Computed values

crystal & case & theory & remark & result \\
\hline
α-Ga2O3 (R-3c) with Ta on 3.12% of the Ga sites (1.3×10²¹ cm⁻³) & periodic array of neutral dopants, at the undoped r2SCAN lattice, site symmetry 1, no spin-orbit coupling & r2SCAN & the same calculation in HSE06 missed its lab check; another form is close in energy, and other methods may prefer it & conductivity effective mass along c (pristine host, rigid-band model, same electron density) 0.454 m_e; optical effective mass normal to c of the undoped host at the same electron density in the rigid-band approximation 0.431 m_e \\
4H-SiC(11-20) with hydrogen surface termination & reaction NH3(g) + H* → NH2* + H2(g) (exchange with a surface group; the two bonds swap partners) at a surface Si atom, 1.07 nm² cell & r²SCAN+rVV10 & charges from the smooth valence density & net charge on the reacting Si atom from Bader analysis of the transition state 2.80 e; net charge on the reacting N atom from Bader analysis of the transition state -1.49 e \\
Hf site occupied by Si in a stack of amorphous HfO2 between two TiN(001) contacts & 3.1 Å from the electrode's outer plane at interface 1, in the amorphous HfO2, at a site bonded to 1 N + 5 O, 8.6×10¹³ per cm² & PBEsol & one site in one model; the defect moves or rebonds away from this site & number of electrons transferred from the defect to the electrode (Bader) -0.09; Bader partial charge of Si 3.22 e \\
Ru(CO)4_ad → Ru(CO)3_ad + CO_ad on H-precovered RuAl(100) (Al-term., 13.0 H_ad/nm²) & 1.07 nm² cell & harmonic transition-state theory on optB88-vdW//rev-vdW-DF2 & the same calculation in rev-vdW-DF2 missed its lab check on clean surfaces' barriers; the layer rearranges into a higher form than its reference, and a lower one may exist; it may split as it lands; the saddle has no imaginary mode on a rigid slab; may be too fast, as any rise to the separated fragments isn't counted & log10 k_f(200 °C) in s⁻¹ 11.6; log10 k_f(300 °C) in s⁻¹ 11.8; log10 k_f(400 °C) in s⁻¹ 11.9 \\